Within r2SCAN+rVV10, wurtzite AlN with Ca on 6.25% of the cation sites and compensating vacancies on 2.08% of the N sites (stress-free, one quasi-random Al45Ca3N47 cell) (remark: the same calculation in HSE06 missed its lab check) is found to have a calculated band-gap energy (counting any defect levels) of 1.95 eV.
AlN in the B4 (wurtzite) structure ((0001) thin film, -3% epitaxial strain, lowest unconstrained path found for ferroelectric switching of 48 f.u.) was studied in HSE06 on r2SCAN+rVV10 geometries, where its calculated band-gap energy (at the transition state) equals 5.53 eV.